[PET-OMat-S (machine-learned potential)] CoPtNi2Si5 (space group P3m1): elastic constant C44 = 45.46 GPa, Voigt-Reuss-Hill Poisson ratio ν_VRH = 0.405, polycrystalline longitudinal sound velocity = 5.274 km/s, transverse elastic wave velocity in the polycrystal = 2.108 km/s, θD^el = 297.6 K
[r2SCAN] YAgCuPb (space group F-43m): elastic constant C44 = 31.13 GPa, Voigt-Reuss-Hill Poisson ratio ν_VRH = 0.402
[SevenNet-0 (machine-learned potential)] MoRu5Si4 (space group P4/mmm): elastic constant C44 = 47.85 GPa, Voigt-Reuss-Hill Poisson ratio ν_VRH = 0.406, polycrystalline longitudinal sound velocity = 6.252 km/s, transverse elastic wave velocity in the polycrystal = 2.491 km/s, θD^el = 355.2 K
[PET-OMat-S (machine-learned potential)] W2Co3Cu (space group R-3m), on the lattice of Nb2Co3Cu: elastic constant C44 = 93.27 GPa, Voigt-Reuss-Hill Poisson ratio ν_VRH = 0.293, polycrystalline longitudinal sound velocity = 5.069 km/s, transverse elastic wave velocity in the polycrystal = 2.742 km/s, θD^el = 387.4 K
[PET-OMat-S (machine-learned potential)] Mn5Fe2Ni3 (space group P4/mmm): elastic constant C44 = 94.06 GPa, Voigt-Reuss-Hill Poisson ratio ν_VRH = 0.285, polycrystalline longitudinal sound velocity = 5.115 km/s, transverse elastic wave velocity in the polycrystal = 2.806 km/s, θD^el = 407.1 K
[PET-OMAD-S (machine-learned potential)] Zr5TaGe4 (space group P4/m): elastic constant C44 = 87.08 GPa, Voigt-Reuss-Hill Poisson ratio ν_VRH = 0.256, polycrystalline longitudinal sound velocity = 5.187 km/s, transverse elastic wave velocity in the polycrystal = 2.970 km/s, θD^el = 372.2 K
[PET-OMat-S (machine-learned potential)] CuFeSb (space group P4/nmm): elastic constant C44 = 47.37 GPa, Voigt-Reuss-Hill Poisson ratio ν_VRH = 0.298, polycrystalline longitudinal sound velocity = 4.233 km/s, transverse elastic wave velocity in the polycrystal = 2.271 km/s, θD^el = 299.8 K
[MACE-MPA-0 (machine-learned potential)] Pt2NiCoAl6 (space group P3m1): elastic constant C44 = 81.70 GPa, Voigt-Reuss-Hill Poisson ratio ν_VRH = 0.295, polycrystalline longitudinal sound velocity = 5.828 km/s, transverse elastic wave velocity in the polycrystal = 3.144 km/s, θD^el = 423.0 K
[PET-OMat-S (machine-learned potential)] YNi2Ga (space group P6_3/mmc): elastic constant C44 = 36.58 GPa, Voigt-Reuss-Hill Poisson ratio ν_VRH = 0.299, polycrystalline longitudinal sound velocity = 4.734 km/s, transverse elastic wave velocity in the polycrystal = 2.535 km/s, θD^el = 331.8 K
[PET-OMat-S (machine-learned potential)] Nb4RuAlC2 (space group P-6m2): elastic constant C44 = 82.01 GPa, Voigt-Reuss-Hill Poisson ratio ν_VRH = 0.290, polycrystalline longitudinal sound velocity = 6.547 km/s, transverse elastic wave velocity in the polycrystal = 3.561 km/s, θD^el = 485.3 K
[PET-OMAD-S (machine-learned potential)] SrIn2 (space group P6/mmm): elastic constant C44 = 26.98 GPa, Voigt-Reuss-Hill Poisson ratio ν_VRH = 0.257, polycrystalline longitudinal sound velocity = 2.850 km/s, transverse elastic wave velocity in the polycrystal = 1.630 km/s, θD^el = 175.7 K
[PET-OMat-S (machine-learned potential)] RhNi2Cu2Al5 (space group P4mm): elastic constant C44 = 97.36 GPa, Voigt-Reuss-Hill Poisson ratio ν_VRH = 0.329, polycrystalline longitudinal sound velocity = 5.941 km/s, transverse elastic wave velocity in the polycrystal = 3.003 km/s, θD^el = 428.3 K
[PET-OMAD-S (machine-learned potential)] Ti8CuPdZn2 (space group I4/mmm): elastic constant C44 = 87.89 GPa, Voigt-Reuss-Hill Poisson ratio ν_VRH = 0.350, polycrystalline longitudinal sound velocity = 5.288 km/s, transverse elastic wave velocity in the polycrystal = 2.539 km/s, θD^el = 340.9 K
[PET-OMat-S (machine-learned potential)] TiCr2Ga5 (space group I4/mmm) (remark: not the ground state): elastic constant C44 = 59.12 GPa, Voigt-Reuss-Hill Poisson ratio ν_VRH = 0.195, polycrystalline longitudinal sound velocity = 4.503 km/s, transverse elastic wave velocity in the polycrystal = 2.771 km/s, θD^el = 367.9 K
[MACE-MPA-0 (machine-learned potential)] BaZn7O8 (space group P3m1): elastic constant C44 = 26.19 GPa, Voigt-Reuss-Hill Poisson ratio ν_VRH = 0.375, polycrystalline longitudinal sound velocity = 5.147 km/s, transverse elastic wave velocity in the polycrystal = 2.303 km/s, θD^el = 321.8 K
[PET-OMAD-S (machine-learned potential)] In5GaP5As (space group P3m1): elastic constant C44 = 26.46 GPa, Voigt-Reuss-Hill Poisson ratio ν_VRH = 0.295, Vickers hardness predicted by an empirical model = 4.556 GPa, polycrystalline longitudinal sound velocity = 4.633 km/s, transverse elastic wave velocity in the polycrystal = 2.497 km/s, θD^el = 283.9 K